Simulation summary

| compound | symmetry | system | theory | remark | result | observed |
|---|---|---|---|---|---|---|
| orthorhombic Ag$_2$GeSeS$_2$ | Cmc2$_1$, no. 36 | - | TASK | - | calculated TASK band gap indirectness (E$_{dir}$ − E$_g$) 0.05 eV | - |
| orthorhombic titanium vanadium oxide Ti$_2$VO$_5$ | Cmcm, no. 63 | - | r²SCAN+U | - | shear modulus of elasticity 74 GPa; tensile modulus 197 GPa | - |
| tetragonal RbAg2AsS4 | I-42m, No. 121 | - | HSE | - | ω$_{max}$(Γ) in HSE06 without LO-TO splitting 414 cm-1; absolute Raman efficiency of the dominant line in the 150 to 450 cm⁻¹ window at the HSE06 level 2134.1 10⁻⁹ per cm and steradian; sum of HSE06 scattering efficiencies of all Raman peaks from 150 to 450 cm⁻¹ excluding longitudinal optical phonons 4318.9 10⁻⁹ per cm and steradian; Raman area ratio A$_{peak}$/A$_{total}$ (strongest peak within 150–450 cm⁻¹ over full spectrum, HSE06) 46 %; position of the strongest Raman peak between 150 and 450 cm⁻¹ (HSE06) 385 cm-1 | - |
| rhombohedral YOF | R-3m | (0001) surface | r²SCAN | - | E$_{surf}$ 0.52 J/m2 | - |
| tetragonal ZnSr$_2$Ge$_2$O$_7$ | P$\bar{4}$2$_1$m, no. 113 | - | r²SCAN's bands fitted to HSE06's (with spin-orbit coupling) | - | E$_g$ of the adopted band structure in HSE06 with spin-orbit interaction 5.04 eV | - |
| Na2CuP | Cmcm | - | PBEsol, with the gap widened to HSE06's | - | ion-clamped dielectric constant (E$_g$ increased to the HSE06 value) 7.8; static dielectric constant with the band gap corrected to the HSE06 value 13.5 | - |
| LiSrTaF8 | I-4 | no spin | r²SCAN+U | - | formation energy -3.67 eV atom⁻¹ | - |
| rhombohedral Ba$_4$Sn$_9$Bi$_3$ intermetallic | R3m, no. 160 | - | r²SCAN+rVV10 | - | principal plasma energy ratio ħω_p,mid/ħω_p,max 0.63; flat-surface solar absorptance 35 %; visible light transmittance of a film 10 nm thick 24 %; localized surface plasmon resonance quality factor −ε$_1$/ε$_2$ at 1550 nm 0.24; reflectance R at λ = 1550 nm 72 %; polarised reflectance contrast ΔR at 1550 nm 16 points | - |
| cubic barium gallium oxide Ba$_3$GaO | Pm$\bar{3}$m, no. 221 | - | r²SCAN+rVV10 | - | largest local moment 0.32 Bohr magnetons; magnetisation μ$_{0M}$ 0.05 T; absolute spin polarisation at the Fermi level 38 %; energy by which FM order is favored over the best competing order 13 meV per magnetic atom | - |
| tetragonal silver mercury aluminum telluride AgHg$_2$AlTe$_4$ | I$\bar{4}$2m, no. 121 | temperature: 300 | GGA-PBEsol | - | phonon contribution to the thermal conductivity along c at 300 K (Peierls–Boltzmann equation, GGA-PBEsol) 0.93 W m-1 K-1 | - |
| NbSb3O8 | Pc | - | r²SCAN+rVV10 | - | formation energy -1.95 eV atom⁻¹ | - |
| orthorhombic Fe$_{12}$SiB$_5$ | Immm, no. 71 | - | r²SCAN | - | largest local moment 2.63 Bohr magnetons; magnetisation μ$_{0M}$ 1.82 T; absolute spin polarisation at the Fermi level 44 %; energy by which FM order is favored over the best competing order 85 meV per magnetic atom | - |
| LiVF5 | C2/c | - | r²SCAN | the magnetic order is undecided | largest local moment 0.76 Bohr magnetons; magnetisation μ$_{0M}$ 0.14 T; energy by which FM order is favored over the best competing order 4 meV per magnetic atom | - |
| Zn3MnFe8O16 | R3m | temperature: 300 | r²SCAN+U | without scattering by spins | average κ$_L$ at 300 K without isotope scattering (r2SCAN+U, phonon BTE) 18.11 W m-1 K-1 | - |
| BaRhP | P213 | (100) surface | r²SCAN | - | E$_{surf}$ 1.00 J/m2 | - |
| rhombohedral cadmium gallium bismuth sulfide CdGa$_4$Bi$_4$S | R3m, no. 160 | - | r²SCAN+rVV10 | - | volume 30.3 Å^3/atom | - |
| cubic potassium strontium niobium oxide K$_3$SrNb$_4$O$_{12}$ | Im$\bar{3}$m, no. 229 | - | G0W0@r²SCAN | - | G0W0/r2SCAN relative band narrowing at E$_F$ 2 %; r2SCAN+G0W0 occupied QP bandwidth 0.42 eV; G0W0 quasiparticle weight at the Fermi level (r2SCAN starting point) 0.656 | - |
| orthorhombic silver sulfide Ag$_2$S | Cmcm, no. 63 | - | r²SCAN+rVV10 | - | formation energy -0.11 eV atom⁻¹ | Ag2S (P21/c): formation enthalpy -33 kJ/mol (298 K) |
| triclinic Fe$_7$Al$_{12}$ intermetallic | P$\bar{1}$, no. 2 | - | r²SCAN | - | shear modulus of elasticity 74 GPa; tensile modulus 186 GPa | - |
| cubic perovskite TaAgO$_3$ | - | - | r²SCAN | - | bulk modulus B 227 GPa | - |
| orthorhombic lanthanum iron oxide La$_3$FeO$_6$ | Cmc2$_1$, no. 36 | - | Boltzmann equation in r²SCAN+U | - | off-diagonal share of the phonon thermal conductivity at 300 K in an r2SCAN+U BTE calculation 12.10 %; mean fractional linewidth ⟨Γ/ω⟩ at T = 300 K from the r2SCAN+U phonon Boltzmann equation 2.59 % | - |
| orthorhombic zinc beryllium oxide ZnBeO$_2$ | Pna2$_1$, no. 33 | gap: HSE06 | the Bethe-Salpeter equation (on r²SCAN's bands, from HSE06's gap) | - | excitation energy of the lowest bright exciton (using the HSE06 band gap) 4.38 eV | - |
| columbite Nb$_2$MgO$_6$ | - | - | r²SCAN | - | lattice thermal conductivity along the most conductive direction at 300 K (BTE, r2SCAN) 8.18 W m-1 K-1 | - |
| LaTa7O19 | P-6c2 | - | r²SCANh, of the electrons alone, at long wavelengths | - | refractive index anisotropy (Δn) 0.064; n 2.200 | - |
| tetragonal yttrium bismuth telluride Y$_4$Bi$_3$Te | I4/mmm, no. 139 | - | r²SCAN, from the optical spectrum | - | ω$_p$,intra 3.36 eV | - |
| monoclinic calcium vanadium oxide CaV$_2$O$_6$ | C2/m, no. 12 | - | HSE | - | calculated E$_g$^dir 4.53 eV | - |
| orthorhombic LaYO3 | Pnma | (100) surface | r²SCAN | - | ionization potential 5.38 eV | - |
| tetragonal Mn$_3$GeC | I4/mcm, no. 140 | - | r²SCAN | - | formation energy -0.12 eV atom⁻¹ | - |
| tetragonal copper zinc indium selenide CuZn$_2$InSe$_4$ | I$\bar{4}$2m, no. 121 | - | PBEsol, with HSE06's band energies | - | electron weighted mobility μ$_w$ (mobility × DOS mass^(3/2)) 72 cm² V⁻¹ s⁻¹; electron mobility along [001] (tetragonal) or [0001] (trigonal or hexagonal) 1500 cm² V⁻¹ s⁻¹ | - |
| monoclinic Nb$_2$ZnSbTe$_3$ | Pm, no. 6 | - | r²SCAN+rVV10 | - | shear modulus of elasticity 35 GPa; tensile modulus 89 GPa | - |
| Pu6Tl2C | Fm-3m | - | r²SCAN, with independent particles | - | optical constant k of the film at 365 nm 2.15; thin-film refractive index (n) at λ = 365 nm 2.36 | - |
| Pb2UO2(PO4)2 | P-1 | - | r²SCAN | - | κ$_{lat}$ along the a axis at 300 K from the phonon Boltzmann equation in r2SCAN 1.27 W m-1 K-1; κ$_L$ along b at 300 K (r2SCAN, phonon BTE) 0.95 W m-1 K-1; lattice thermal conductivity κ$_L$ in the c direction at 300 K from the phonon BTE with the r2SCAN functional 0.95 W m-1 K-1; MFP below which phonons contribute 50% of κ$_{lat}$ at 300 K (r²SCAN, BTE) 16.4 nm; mean κ$_{lat}$ at 300 K with no phonon–isotope scattering (r2SCAN phonon BTE) 1.05 W m-1 K-1; four-phonon (4ph) share of scattering among the phonons responsible for heat transport at 300 K from the Peierls–Boltzmann equation in r2SCAN 16.5 % | - |